First-principles data

- clean W(110) surface, tetrakis(ethylmethylamido)hafnium adsorbed on a full inhibitor layer of ethanol (bound by EtOH → C2H5O* + ½ H2; 6.7 per nm²), 1.48 nm² supercell: r2SCAN+rVV10 (remark: not checked against measurements) molecular adsorption energy (negative if bound) -0.81 eV
- amorphous SiO2 with 4.1 OH per nm², tetrakis(dimethylamido)hafnium adsorbed on a full inhibitor layer of dichlorodimethylsilane (bound by SiMe2Cl2 + H* → SiC2H6Cl* + HCl; 2.8 per nm²), less one molecule per cell,, 1.45 nm² cell: HSE06-D3(BJ)//r2SCAN+rVV10 (remark: not checked against measurements; one patch of a glass that a learned potential made; the slab has a lower form) molecular adsorption energy (negative if bound) -0.91 eV
- clean Ru(0001) surface, MoO2Cl2 adsorbed on a full inhibitor layer of 3-hexyne (bound by hexyne → C6H9* + ½ H2; 3.2 per nm²), less one molecule per cell,, 1.57 nm² supercell: rev-vdW-DF2//r2SCAN+rVV10 (remark: not checked against measurements) molecular adsorption energy (negative if bound) -0.47 eV
- amorphous Si2N2O functionalized with NH2 at 1.7/nm², OH at 3.4/nm² and NH at 3.4/nm², Si3H8 adsorbed, 1.18 nm² supercell: r2SCAN+rVV10 (remark: not checked against measurements; one patch of a glass that a learned potential made; the slab has a lower form) molecular adsorption energy (negative if bound) -0.58 eV
- clean Cu(111) surface, RuO4 adsorbed, 0.88 nm² supercell: optB88-vdW//r2SCAN+rVV10 (remark: not checked against measurements) molecular adsorption energy (negative if bound) -2.70 eV
- amorphous Al2O3 with 7.2×10¹⁴ OH/cm², Mo(CO)6 adsorbed on a full inhibitor layer of (dimethylamino)trimethylsilane (bound by SiMe3(NMe2) + H* → SiC3H9* + C2H7N; 2.7 per nm²), 1.11 nm² supercell: r2SCAN+rVV10 (remark: not checked against measurements; one patch of a glass that a learned potential made; the slab has a lower form) molecular adsorption energy (negative if bound) -0.63 eV
- amorphous Si3N4, surface groups: 4.3 NH2/nm² + 4.3 NH/nm², Mo(CO)6 adsorbed on a full inhibitor layer of benzenethiol (bound by PhSH + NH2* → C6H5S* + NH3; 3.4 per nm²), 1.16 nm² supercell: ωB97M-V//r2SCAN+rVV10 (remark: not checked against measurements; one patch of a glass that a learned potential made; the slab has a lower form) molecular adsorption energy (negative if bound) -0.54 eV
- clean Mo(110) surface, MoCl5 adsorbed on a full inhibitor layer of hexanethiol (bound by HexSH → C6H13* + S* + ½ H2; 2.6 per nm²), 1.54 nm² supercell: optB88-vdW//r2SCAN+rVV10 (remark: not checked against measurements; the adsorbed precursor is ionized, so this holds only at about one per cell) molecular adsorption energy (negative if bound) -1.90 eV
- clean TiN(100), bis(ethylbenzene)molybdenum adsorbed on a full inhibitor layer of butylphosphonic acid (bound by BuPO3H2 → PC4H10O3* + ½ H2; 5.6 per nm²), less one molecule per cell,, 1.78 nm² supercell: r2SCAN+rVV10 (remark: not checked against measurements; its electronic state is in doubt) molecular adsorption energy (negative if bound) -0.58 eV
- amorphous HfO2 with 6.7×10¹⁴ OH/cm², MoO2Cl2 adsorbed on a full inhibitor layer of aniline (bound by aniline + OH* → C6H6N* + H2O; 4.2 per nm²), less one molecule per cell,, 1.19 nm² supercell: optB88-vdW//r2SCAN+rVV10 (remark: not checked against measurements; includes a rearrangement of the surface; one patch of a glass that a learned potential made; the adsorbed precursor has a lower state, perhaps behind a barrier) molecular adsorption energy (negative if bound) -1.14 eV
- amorphous TiO2 with 4.1×10¹⁴ OH/cm², tetrakis(dimethylamido)titanium adsorbed on a full inhibitor layer of bis(dimethylamino)dimethylsilane (bound by SiMe2(NMe2)2 + H* → SiC4H12N* + C2H7N; 2.0 per nm²), 1.46 nm² supercell: r2SCAN+rVV10 (remark: not checked against measurements; one patch of a glass that a learned potential made) molecular adsorption energy (negative if bound) -0.87 eV